Crystal & Space group & System & Method & Result \\
\hline
monoclinic MnCoP4 & #10 & fixed MnRuP4 cell & PBEsol+DMFT & long-time d-shell moment in the paramagnet (maximum over sites) 0.814 Bohr magnetons; largest equal-time local magnetic moment of any d shell 1.982 Bohr magnetons; mass enhancement factor 1.831 \\
RbCsSc2S4 & P-6m2 & - & HSE06+BSE & Eb^exc of the direct-exciton ground state 0.577 eV; lowest optically allowed excitonic transition energy 3.016 eV; refractive index at 589 nm including excitonic effects 2.634 \\
rhombohedral CdSiF6 & #148 & (10-10) plane strained biaxially by -1% & HSE06 & volume per atom 13 Å³/atom \\
NdOs2Al2B & P4/mmm & - & PBEsol & ⟨dNN⟩ 2.356 Å; lattice constant a 4.187 Å \\